Simulation summary

Task: estimate the r²SCAN result for NdNiGe (Pnma).
Answer: atomic volume 19.0 Å³ per atom

Task: estimate the r²SCAN result for TiNiAl (Imma).
Answer: density 5.36 g/cc, decomposition energy ΔEd (compound minus competing phases) 31 meV atom⁻¹, cohesive energy of the solid 4.86 eV atom⁻¹ and total density of states (TDOS) at EF 0.71 per eV per atom

Task: estimate the r²SCAN result for Ta3W4C3 (P-3m1).
Answer: total magnetic moment per atom 0.00 Bohr magnetons per atom

Q: What does r2SCAN+rVV10, Reuss's bound at 300 K give for Ti₅Fe₂Ru₈Sn₂Si₃ (C2/m)?
A: The BR (300 K, r2SCAN) is 240.1 GPa.

Q: What does r²SCAN give for inverse spinel magnesium aluminate (P4₁22)?
A: The decomposition energy ΔEd (compound minus competing phases) is 20 meV atom⁻¹.

Task: estimate the r²SCAN result for the Cu₂PtSiSe₄ (001) surface (I4̄2m).
Answer: electron work function 5.11 eV

Task: estimate the HSE06 result for MgAs₂O₆ (P4₂/mnm).
Answer: formation energy -1.53 eV atom⁻¹

Task: estimate the r²SCAN result for the h-magnesium oxide (0001) surface.
Answer: E_surf 0.96 J/m^2
In the lab, MgO (Fm-3m) shows a surface energy of 1.2 J/m² (single crystal, solid-vapour).